First-principles data

Within GGA-PBEsol, Na2CuPS4 in I-4 (remark: doubtful) is found to have a me* of 0.31 m₀.
Within N12-SX, RbSiH₂ in C2, No. 5 is found to have a me* of 0.51 m₀.
Within GLLB-SC, ZnGePSb in Cc, No. 9 is found to have a me* of 0.05 m₀.
BeCu2Br4 in I-42m was studied in GFN1-xTB (tight binding), where its me* equals 0.30 m₀.
Within DFT-LDA, KBrI₂ in P6₃/mmc, No. 194 is found to have a me* of 0.62 m₀.
Au₂LaRbBr₆ in R3, No. 146 was studied in r²SCAN, where its me* equals 0.30 m₀.
Within GGA-PBEsol, cubic perovskite HgCsF₃ (-3.6% isotropic strain within the (111) plane) is found to have a me* of 0.31 m₀.
Within GGA-PBEsol, InYSc₆O₁₂ in R3̄, No. 148 is found to have a me* of 2.18 m₀.
Pb2TiSe2S2 in Fmm2 was studied in HISS, where its me* equals 0.27 m₀.
In₂CaO₄ in P2₁/m, No. 11 was studied in r²SCAN+D4, where its me* equals 0.33 m₀.
Within r²SCAN, SnBaSeO₆ in P312, No. 149 is found to have a me* of 0.52 m₀.
ordered Na₀.₅Li₀.₅SnI₃ in R3, No. 146 was studied in MS0 (remark: doubtful), where its me* equals 0.50 m₀.
Pb₄GeS₃Se₂ in I4mm, No. 107 was studied in TASK, where its me* equals 0.30 m₀.
Within GGA-PBEsol, ordered GaP₀.₅As₀.₂₅Sb₀.₂₅ in P4̄m2, No. 115 is found to have a me* of 0.05 m₀.
Within r²SCAN+rVV10, ordered BaSe₀.₈Te₀.₂ in I4/m, No. 87 (remark: doubtful) is found to have a me* of 0.41 m₀.
half-Heusler BiNiY was studied in DFT-LDA (remark: doubtful: the gap is so narrow that the bands may be inverted), where its me* equals 0.69 m₀.